DFT results

Task: estimate the r²SCAN result for MgNb2Ni9 in P4/mmm.
Answer: mean Bader basin volume (Mg) 4.9 Å³, mean Bader basin volume (Nb) 12.1 Å³ and mean Bader basin volume (Ni) 12.7 Å³

Q: What does r²SCAN give for Sc4As2SeS in P2/m?
A: The mean Bader basin volume (Sc) is 11.1 Å³, the mean Bader basin volume (As) is 29.3 Å³, the mean Bader basin volume (Se) is 28.9 Å³ and the mean Bader basin volume (S) is 26.8 Å³.

Q: What does r²SCAN+rVV10 give for C₃₄H₂₆ in P1̄?
A: The mean Bader basin volume (C) is 11.2 Å³ and the mean Bader basin volume (H) is 6.6 Å³.

Task: estimate the r²SCAN result for Cs₄Ca₃H₁₀ in I4/mmm.
Answer: mean Bader basin volume (Cs) 38.4 Å³, mean Bader basin volume (Ca) 14.6 Å³ and mean Bader basin volume (H) 16.0 Å³

Task: estimate the r²SCAN result for Y₆MgAl₅ in Cmmm.
Answer: mean Bader basin volume (Y) 18.3 Å³, mean Bader basin volume (Mg) 12.2 Å³ and mean Bader basin volume (Al) 32.9 Å³

Task: estimate the r²SCAN result for ScFe₂NiC in P4/mmm.
Answer: mean Bader basin volume (Sc) 10.2 Å³, mean Bader basin volume (Fe) 13.0 Å³, mean Bader basin volume (Ni) 13.3 Å³ and mean Bader basin volume (C) 9.4 Å³

Task: estimate the r²SCAN result for V2PdPt9 in P4/mmm.
Answer: mean Bader basin volume (V) 9.0 Å³, mean Bader basin volume (Pd) 13.9 Å³ and mean Bader basin volume (Pt) 16.3 Å³

Q: What does r²SCAN+rVV10 give for C6H8N10 in P21/c?
A: The mean Bader basin volume (C) is 5.7 Å³, the mean Bader basin volume (H) is 3.0 Å³ and the mean Bader basin volume (N) is 16.2 Å³.

Q: What does r²SCAN give for Sr₂AuZn in P2₁/m?
A: The mean Bader basin volume (Sr) is 23.2 Å³, the mean Bader basin volume (Au) is 41.4 Å³ and the mean Bader basin volume (Zn) is 33.4 Å³.

Q: What does r²SCAN+rVV10 give for Tl₃Cu₃Ta₂S₈ in C2?
A: The mean Bader basin volume (Tl) is 31.1 Å³, the mean Bader basin volume (Cu) is 13.4 Å³, the mean Bader basin volume (Ta) is 13.5 Å³ and the mean Bader basin volume (S) is 27.6 Å³.

Task: estimate the r²SCAN result for Tl2ScNb6Cl18 in R-3.
Answer: mean Bader basin volume (Tl) 31.4 Å³, mean Bader basin volume (Sc) 10.0 Å³, mean Bader basin volume (Nb) 14.0 Å³ and mean Bader basin volume (Cl) 26.3 Å³

Task: estimate the r²SCAN+rVV10 result for C₆H₂₂BiCl₆N₃O in P1̄.
Answer: mean Bader basin volume (N) 11.8 Å³, mean Bader basin volume (H) 4.6 Å³, mean Bader basin volume (Bi) 19.9 Å³, mean Bader basin volume (C) 8.1 Å³, mean Bader basin volume (O) 20.7 Å³ and mean Bader basin volume (Cl) 32.5 Å³